{"formula": "TiN(111) where the next N layer is entirely NH", "case": "reaction N-H* + Si2Cl6 → N-Si(SiCl3)Cl2* + HCl (first ligand exchange; SiCl3 = trichlorosilyl), 0.93 nm² simulation cell", "xc": "RPBE//r2SCAN+rVV10", "remark": "r2SCAN+rVV10 missed its lab check on barriers; a lower path may exist", "activation energy with respect to the adsorbed reactant [eV]": 1.93, "transition state energy with respect to the isolated reactants [eV]": 2.35, "barrier of the reverse reaction, largest rise from a local minimum to a saddle point [eV]": 0.47, "overall activation energy, largest rise from any state to a later one, with desorption included [eV]": 2.35}
{"formula": "amorphous 1:3:2 indium-gallium-zinc oxide", "case": "Ga atom (with a share of the trapped electrons; neighbours O at 1.87, 1.90 and 1.94 Å; nearest metal Ga at 2.66 Å; 1.6 Å from the defect) at an O vacancy (charge 0; the missing O was bonded to 2 Ga and 1 Zn; nearest metals Ga at 1.5 Å, Ga at 1.6 Å, Zn at 1.9 Å, Ga at 3.5 Å and Zn at 3.5 Å)", "xc": "DFT-r2SCAN", "remark": "such values missed their lab check; a learned potential made the glass; the sign means little, as η is near 1", "⁷¹Ga quadrupolar coupling constant C_Q [MHz]": 13.5, "η (EFG)": 0.84}